ωB97X-D3(BJ) gives gaseous AsCl3 (name: arsenic trichloride) a net Hirshfeld charge on the As atom of 0.36 e and a charge on each chlorine atom by Hirshfeld partitioning of -0.12 e. LAK on r2SCAN geometries predicts that an O atom (bonded to 2 In and 1 Ga at 1.87 to 2.48 Å) in amorphous oxide with a metal composition of In:Ga:Zn = 1:3:2 (defect-free, melt-quenched sample 1) (remark: such values missed their lab check; a learned potential made the glass) has a ¹⁷O C_Q of 4.77 MHz. DFT (r2SCAN) gives diffusion of the Re_Mo-V_Mo complex in Mo (path: the lowest for long-range travel) (remark: a rival form or path lies close; the same calculation in PBEsol missed its lab check) a lowest principal value of the elastic dipole difference, saddle point minus orientation-averaged ground state (positive = expansive) of -1.7 eV, a middle eigenvalue of ΔP = P_saddle − ⟨P_ground state⟩, with ⟨ ⟩ the average over orientations (positive for lattice expansion) of 1.6 eV and a largest eigenvalue of ΔP_ij = P_ij(saddle) − ⟨P_ij(ground state)⟩ averaged over orientations (positive for lattice expansion) of 1.6 eV. DFT (r2SCAN) predicts that the Si vacancy on Si-terminated C49 ZrSi2(021) (ideal cut) (remark: not checked against measurements; another, rearranged cut of this plane is lower; this ideal face wouldn't be stable in equilibrium) has an attempt frequency ν_0 (Vineyard) along [100] of 20 THz and a TS imaginary frequency, magnitude, [100] direction of 2.0 THz.